First-principles data

formula  symmetry  case  theory  remark  result  measured
Be$_{12}$W  I4/mmm  neutral Be vacancy (VBe) (12-fold site), calculated in a cell of 52 atoms  HISS+SOC  -  density of states N(E) averaged over approximately E$_{F}$ ± 0.4 eV 0.110 states/eV per atom  -
VCu5Al2  Pmmm  neutral Al-on-Cu antisite (next to 8 Cu), 32-atom cell  PBEsol  -  density of states N(E) averaged over approximately E$_{F}$ ± 0.4 eV 0.468 states/eV per atom; net spin magnetic moment per cell 0.000 Bohr magnetons; maximum local spin moment 0.868 Bohr magnetons  -
Hf$_{2}$BN(100) slab  Cmcm  slab thickness = 8.3 Å  r²SCAN+SOC  doubtful  density of states N(E) averaged over approximately E$_{F}$ ± 0.2 eV 0.423 states/eV per atom  -
La$_{6}$Ag$_{5}$Al  Cmmm  -  BLYP  -  density of states N(E) averaged over approximately E$_{F}$ ± 0.4 eV 1.074 states/eV per atom  -
ordered Zr$_{0.25}$Ti$_{0.75}$N  Pmmm  -  vdW-DF2  -  density of states N(E) averaged over approximately E$_{F}$ ± 0.4 eV 0.437 states/eV per atom  -
TiMo2RuN4  P-3m1  -  HSE06  -  computed bandgap 0.0 eV  -
FeSi-type PdAl  -  Ni substituting for Pd (NiPd), 1 of 16 replaced  AM05  doubtful: it includes the strain energy of another functional's geometry  ΔE$_{sub}$ 0.7 eV  -
Mg6ZnGa  Fmmm  In substituting for Mg (next to 2 Ga, 8 Mg and 2 Zn), 1 in 24  HSE06  -  density of states N(E) averaged over approximately E$_{F}$ ± 0.4 eV 0.346 states/eV per atom  -
Mg4NiO5  C2/m  Fe substituting for Ni, 1 in 5  PBEsol  -  net spin magnetic moment per cell 12 Bohr magnetons; maximum local spin moment 3.536 Bohr magnetons  -
BaAg$_{3}$Sn  I4mm  Cd substituting for Ag (CdAg) (5-fold site), 1 of 15 replaced  r²SCAN  -  ΔE$_{sub}$ -0.3 eV  -
Mo2Ir3Rh3  P-6m2  neutral Mo-on-Ir antisite, 24-atom cell  HSE06  -  density of states N(E) averaged over approximately E$_{F}$ ± 0.4 eV 0.503 states/eV per atom  -
Sc8Hf2Zr  P-1  Ti substituting for Sc (next to 2 Hf, 9 Sc and 1 Zr), 1 in 24  r²SCAN  -  ΔE$_{sub}$ 0.3 eV  -
CsCO$_{3}$(11-20) slab  R-3c  slab thickness = 8.9 Å  r²SCAN  -  computed bandgap 0.0 eV  -
dipotassium hexafluoronickelate(111) slab  Fm-3m  slab thickness = 14.0 Å  HSE06  -  computed smallest valence-to-conduction band gap at the same k-point 4.744 eV  -
RaAs$_{2}$O$_{6}$(10-11) slab  P-31m  slab thickness = 10.4 Å  optB86b-vdW  doubtful: it includes the strain energy of another functional's geometry  specific surface energy 0.7 J/m2  -
Cs2TcF6  P-3m1  neutral F vacancy, 27-atom cell, from the pure elements  LDA  doubtful: it includes the strain energy of another functional's geometry  formation energy E$_{f}$ 5.1 eV  -
Ru$_{2}$ZnAl$_{3}$  P4/mmm  Mg substituting for Zn (MgZn), 1 of 4 replaced  SevenNet-0 (machine-learned potential)  -  ΔE$_{sub}$ 0.2 eV  -
Sr2Pd2In3  C2/m  Sn substituting for In (4-fold site), 1 in 12  r²SCAN  -  ΔE$_{sub}$ -0.2 eV  -
hexagonal pentatitanium trisilicide  -  Cd substituting for Ti (CdTi) (15-fold site), 1 of 20 replaced  HSE06  -  density of states N(E) averaged over approximately E$_{F}$ ± 0.4 eV 0.413 states/eV per atom  -
InGa3N2As2  Pm  Se substituting for As (next to 3 Ga and 1 In), 1 in 8  HSEsol  -  density of states N(E) averaged over approximately E$_{F}$ ± 0.4 eV 0.058 states/eV per atom  -
Si$_{2}$CSn(100) slab  Fmm2  slab thickness = 9.2 Å  HSE06  -  computed bandgap 1.2 eV  -
CdSnO3  R32  Ga substituting for Cd, 1 in 6  rSCAN  -  computed largest E$_{g}$ near the Fermi energy 0.637 eV; computed highest occupied to lowest unoccupied eigenvalue gap 0.000 eV  undoped CdSnO3 (perovskite): band gap 3.0 eV
LiAs  P21/c  (100) surface, 10.2 Å film  HSE06  -  ionization potential 4.1 eV  -
Hg$_{2}$B$_{23}$P$_{10}$As$_{10}$Sb$_{5}$  C2  dopants on mutually distant sites  LDA  doubtful: it includes the strain energy of another functional's geometry  pair interaction energy (negative = attractive) -0.700 eV  -